Computed values

* Mo2S3Se, sheet: AM05 mean electron effective mass 0.50 electron masses
* ordered Zr0.5Ti0.5O2 (P2_1/m), at 9 GPa: LDA mean electron effective mass 1.45 electron masses
* ordered In0.75Ga0.25P (R3m), +3% uniaxial strain along [0001]: PBEsol mean electron effective mass 0.04 electron masses
* InGa4AlSb6 (Cm): r2SCAN (remark: doubtful: the gap is so narrow that the bands may be inverted) mean electron effective mass 0.03 electron masses
* α-PbO2-type SnO2: GLLB-SC mean electron effective mass 0.24 electron masses [experiment: SnO2 (P42/mnm): electron mass = 0.3 m_e (density-of-states)]
* ZrGeSiO6 (P2): PBEsol mean electron effective mass 0.74 electron masses
* KLiTa2O6 (R3), +2.4% biaxial strain in the (0001) plane: PBE mean electron effective mass 0.73 electron masses
* α-Na2MoO4, -0.5% uniaxial strain along [001]: rev-vdW-DF2 (remark: doubtful) mean electron effective mass 4.47 electron masses
* Mg4ZnO5 (R-3m): PBEsol mean electron effective mass 0.36 electron masses
* GeSnO3 (Amm2): PBEsol mean electron effective mass 0.40 electron masses
* HAlO2 (Pa-3), +2.4% uniaxial strain along [001]: PBEsol mean electron effective mass 0.36 electron masses
* ordered Zr0.75Ti0.25Se2 (Pmm2): PBE (remark: doubtful: the gap is so narrow that the bands may be inverted) mean electron effective mass 1.17 electron masses